DFT results

Compound; Method; Remark; Dissociation energy at 0 K [eV]
the gas-phase dissociation GaMe2(NCO)⁺ → GaMe(NCO)⁺ + CH3; ωB97M-V//ωB97X-D3(BJ); not checked against measurements; 0.72
gas-phase dissociation SnMe3(OPh)⁺ → SnMe3⁺ + OPh; ωB97M-V//ωB97X-D3(BJ); not checked against measurements; 1.96
anion bond dissociation (TaO⁻ → O + Ta⁻, gas phase); ωB97M-V//ωB97X-D3(BJ); "not checked against measurements; includes a large, rough spin-orbit shift; an atom's spin-orbit lowering may be too small"; 8.69
gas-phase dissociation GaMeCl⁺ → GaCl⁺ + CH3; ωB97M-V//ωB97X-D3(BJ); not checked against measurements; 3.77